Formula  System  Method  Remark  Energy of a triplet state above the singlet [eV]
freestanding (110)-oriented HfO2 thin film 7 cation layers thick, cut from the ferroelectric orthorhombic Pca2_1 phase  polar axis c, bare  r2SCAN+rVV10  not checked against measurements; rough  4.3